Computed values

Crystal & Symmetry & Functional & Computed largest spacing between adjacent energy levels near the Fermi level [eV] & Computed HOMO-LUMO energy gap ΔE_HL [eV] \\
\hline
rhodium trifluoride & R-3c, no. 167 & LDA (VWN) & 0.654 & 0.654 \\
C6 Si5 Sn1 & P3m1, no. 156 & HSE06@PBE & 1.753 & 1.753 \\